Computed values

We ran r²SCAN+rVV10 on one CH4 molecule in densified amorphous SiO2 (at one cell's bottleneck, in a ring of 7 Si and 7 O atoms, centred 1.84 Å from the nearest atom of the undisturbed glass, closest contact H to O 1.99 Å, at the transition state) (remark: the glass is a bond-switching model) and found that its 13th highest harmonic frequency of the guest (host atoms fixed) is 450 cm-1 and its 14th highest harmonic frequency of the guest (host atoms fixed) is 400 cm-1. We ran r²SCAN+rVV10 on one CO2 molecule in non-crystalline SiCN hydrogenated to 39 at.% H (cell formula Si36N22C28H54) (saddle point at one cell's bottleneck, ring of 12 Si + 5 C + 7 N, center 1.79 Å from the closest atom of the pristine glass, closest contact d(O–H) = 1.99 Å) (remark: the glass is a bond-switching model; for the intact gas, which may also react with the glass) and found that its highest harmonic normal-mode frequency of the gas species with the glass network fixed is 2410 cm-1, its 2nd highest guest harmonic frequency in the frozen-host approximation is 1350 cm-1, its 3rd highest harmonic vibrational wavenumber of the guest in the rigid glass is 620 cm-1, its 4th highest harmonic frequency of the guest (host atoms fixed) is 570 cm-1, its 5th highest harmonic frequency of the guest (host atoms fixed) is 280 cm-1 and its 6th highest harmonic frequency of the guest (host atoms fixed) is 240 cm-1. When one He atom in amorphous organosilicate dielectric (SiCOH) containing one -CH3 group per silicon atom (simulated as Si22C22O33H66) (saddle point at a single cell's diffusion bottleneck, whose center is 1.64 Å from the closest atom of the guest-free glass, closest contact d(He–H) = 2.29 Å) is calculated with r²SCAN+rVV10 (remark: the glass is a bond-switching model; the top is approximate, as no saddle converged), the highest harmonic normal-mode frequency of the gas species with the glass network fixed is 210 cm-1 and the 2nd highest guest harmonic frequency in the frozen-host approximation is 170 cm-1. When one H2O molecule in amorphous Si40C44H60 (SiC:H, [H] = 42 at.%) (most favorable site in one cell, center to nearest glass atom 2.37 Å before insertion, shortest contact after insertion 1.56 Å for H–H, no thermal motion) is calculated with r²SCAN+rVV10 (remark: the glass is a bond-switching model), the 7th highest harmonic frequency of the guest (host atoms fixed) is 220 cm-1, the 8th highest harmonic frequency of the guest (host atoms fixed) is 110 cm-1 and the 9th highest harmonic frequency of the guest (host atoms fixed) is 100 cm-1.